Within r2SCAN, Cu2NiSiSe4 (space group Fmm2, #42) is found to have an electronic DOS at the Fermi energy of 0.20 per eV per atom.